compound & system & method & remark & min. d(P–Ni), adsorbate P to surface Ni [angstrom] \\
\hline
PCl$_{3}$/NiAl(110) adsorption system with a bare substrate & molecular adsorption, coverage 1.08 nm⁻² & vdW-DF2 & at best metastable, as a reacted form is lower in r2SCAN+rVV10 & 2.23 \\